Q: What does RPBE//rev-vdW-DF2 give for HCHO adsorbed on Ru(0001) precovered with 0.6 cymene per nm² (1.59 nm² cell, cymene: p-cymene) (remark: the same calculation in rev-vdW-DF2 missed its lab check on clean surfaces; the clean surface's cell may differ in width)?
A: The change in adsorption energy from the clean surface (positive if weaker) is 0.04 eV.

Task: estimate the r²SCAN ΔSCF on r²SCAN+rVV10 geometries result for a C atom (bonded to 2 H, N and C; one of 4 alike) of intact adsorbed SiH2(NEt2)2 on hydroxylated m-HfO2(-111) slab with 2.3 singly coordinated and 2.3 bridge-bonded OH groups per nm² of surface (surface coverage 0.57 nm⁻²) (remark: not checked against measurements).
Answer: core-level C 1s binding-energy shift (relative to C bonded to 2 H, N and C in gaseous SiH2(NEt2)2) -0.99 eV, initial-state part of the C 1s shift (relative to C bonded to 2 H, N and C in gaseous SiH2(NEt2)2) 0.14 eV and final-state (screening) part of the C 1s shift (relative to C bonded to 2 H, N and C in gaseous SiH2(NEt2)2) -1.13 eV

Q: What does r²SCAN on HSE06 geometries give for Be on Ga's site next to a vacancy of Ga in wurtzite GaN (P63mc) (charge -2, spin 1, about C1 symmetry, nucleus: N with 3 Ga at 1.92 to 1.93 Å, 3.63 Å from the atom with the most spin) (remark: in a test radical the isotropic part was over 25% off the all-electron value)?
A: The isotropic ¹⁴N hyperfine coupling a is 29.4 MHz and the axial ¹⁴N hyperfine coupling b (A∥ = a + 2b) is 18.0 MHz.

Task: estimate the r²SCAN+rVV10 result for one NH3 molecule in Si30B8O72 glass (a borosilicate with cation ratio B:Si = 4:15) (at one cell's bottleneck, in a ring of 7 Si, 1 B and 8 O atoms, centred 2.19 Å from the nearest atom of the undisturbed glass, closest contact H to O 2.04 Å) (remark: the glass is a bond-switching model; a lower path may be missing).
Answer: length of the hop over the barrier 4.6 Å, largest net move of an atom of the glass in the hop over the barrier 0.5 Å, barrier of that single hop from its shallower side (at coarser settings) 0.70 eV and barrier of that single hop from its deeper side (at coarser settings) 1.29 eV

Task: estimate the harmonic transition-state theory on RPBE//rev-vdW-DF2 result for the reaction AlHI* → AlI* + H* on Al-terminated NiAl(100).
Answer: log10 of the forward rate constant in s⁻¹ (200 °C) 9.9, log10 of the forward rate constant in s⁻¹ (300 °C) 10.5, log10 of the forward rate constant in s⁻¹ (400 °C) 10.9 and log10 of the backward rate constant in s⁻¹ (300 °C, per site at unit coverages) 7.1

Task: estimate the DFT (r2SCAN) result for a Ga atom (bonded to 4 O; 3.15 Å from the defect) at an O vacancy (charge +2; the missing O was bonded to 2 Ga and 1 Zn; nearest metals Ga at 2.7 Å, Ga at 3.2 Å, Ga at 3.3 Å, Zn at 3.4 Å and Ga at 3.5 Å) in amorphous gallium-zinc oxide (1:1 Ga:Zn) (remark: such values missed their lab check; a learned potential made the glass; includes a lasting rearrangement of the glass).
Answer: quadrupole coupling C_Q of ⁷¹Ga 28.6 MHz and field-gradient asymmetry η 0.60

Q: What does G0W0@ωB97X-D3(BJ)//ωB97X-D3(BJ) give for gaseous IrFCl2 (name: dichlorofluoroiridium) (remark: not checked against measurements)?
A: The binding energy of occupied level 19 (counted from the highest, with levels of like energy grouped) is 16.1 eV, the binding energy of occupied level 20 (counted from the highest, with levels of like energy grouped) is 16.4 eV, the binding energy of occupied level 21 (counted from the highest, with levels of like energy grouped) is 16.9 eV, the binding energy of occupied level 22 (counted from the highest, with levels of like energy grouped) is 17.4 eV, the binding energy of occupied level 23 (counted from the highest, with levels of like energy grouped) is 25.6 eV and the binding energy of occupied level 24 (counted from the highest, with levels of like energy grouped) is 26.1 eV.

Task: estimate the rev-vdW-DF2//r²SCAN+rVV10 result for the surface obtained from hydroxylated MgO(111) (13.1 bridging OH per nm²) by 9.8 OH-to-F substitutions per nm² (simulation cell with a 0.92 nm² cross-section parallel to the surface).
Answer: shift of the vacuum level from the unmodified surface (against the potential deep in the slab) 2.86 eV

Task: estimate the HSE06 on r²SCAN geometries result for an O atom (bonded to 2 Ga and 2 Zn; to 2 Ga and 1 Zn without the defect; 3.51 Å from the defect) at an O vacancy holding one H (charge +1; as H on metal; the missing O was bonded to 3 Ga; nearest metals Ga at 1.8 Å, Ga at 1.8 Å, Ga at 2.0 Å, Zn at 2.9 Å and Ga at 3.0 Å) in amorphous gallium-zinc oxide (5:1 Ga:Zn) (remark: such values missed their lab check; a learned potential made the glass).
Answer: quadrupole coupling C_Q of ¹⁷O 4.15 MHz

Q: What does PBEsol on HSE06 geometries give for a pair made of an Al atom occupying an In lattice site and a Mo atom occupying an In lattice site in cubic In2O3 (charge +1, spin 1, on the In site with 6 O at a mean 2.18 Å and the In site with 6 O at a mean 2.19 Å, about C1 symmetry, nucleus: In with 6 O at 2.13 to 2.26 Å, 3.39 Å from the atom with the most spin) (remark: not a gapped ground state in this method)?
A: The quadrupole coupling eQVzz/h of ¹¹⁵In is 134 MHz and the net spin on the atom (in its Voronoi cell) is 0.010 electrons.

Task: estimate the PBEsol on r²SCAN geometries result for a Ti atom occupying an Al lattice site in ScAl (#221) (rich limits from the elemental reference phases or the onset of spontaneous vacancy formation, neglecting secondary compound phases) (remark: not checked against measurements).
Answer: solution energy (Sc-rich, Ti from bulk Ti) -0.31 eV and solution energy (Al-rich, Ti from bulk Ti) 0.62 eV

Q: What does r²SCAN molecular dynamics give for the recoil ejection of F from the surface of initially clean asymmetric-dimer Ge(100)-p(2×2) with F added to a coverage of 4.7 × 10¹⁴ atoms/cm² (PKA: outermost F with 1 F–Ge bond to the surface, direction: outward normal, cell: 1.28 nm², temperature: 0 K) (remark: not checked against measurements)?
A: The outward kinetic energy left to the F once it has escaped (estimated after a recoil of 5.18 eV) is 0.10 eV and the outward kinetic energy left to the F once it has escaped (estimated after a recoil of 6.873 eV) is 1.97 eV.

Q: What does r²SCAN+rVV10 give for HfO2:(Sc,H) in the polar Pca2₁ phase, 6.25% cation-site Sc and 3.12% anion-site H (0 GPa, Hf30Sc2O62H2 quasirandom supercell, single configuration)?
A: The effective coordination number of H is 3.0 and the mean bond length of H is 2.175 Å.

Task: estimate the RPBE on r²SCAN geometries result for the recoil ejection of WH from the surface of (110)-oriented tungsten with 1.2 × 10¹⁴ hydrogen atoms/cm² added to its bare surface (kick along the outward normal to the group WH as a whole with ligands that it shared with its neighbours, which has 10 W-W and 2 H-W bonds to the surface and whose W lies 1.10 Å below the highest atom, 0.85 nm² cell at 0 K) (remark: the same calculation in r2SCAN missed its lab check on differences between elements' cohesive energies).
Answer: frozen-atom removal energy (to take neutral WH far away with every atom frozen) 9.93 eV

Task: estimate the HSE06 on r²SCAN+rVV10 geometries result for Ga2S2Se monolayer, α-In2Se3 structure, sulfur-gallium-selenium-gallium-sulfur from the bottom (polar starting point (bottom metal in tetrahedra, top metal in octahedra), relaxed) (remark: not checked against measurements).
Answer: computed band gap 1.85 eV

Task: estimate the PBEsol on HSE06 geometries result for a pair made of a P monovacancy and a H interstitial defect in GaP (charge -1, spin 1/2, about Cs symmetry, nucleus: Ga with 1 H at 1.59 Å and 3 P at 2.35 to 2.38 Å, 3.75 Å from the atom with the most spin) (remark: the isotropic part lacks core polarization).
Answer: isotropic ⁶⁹Ga hyperfine coupling a 272 MHz and axial ⁶⁹Ga hyperfine coupling b (A∥ = a + 2b) 11.3 MHz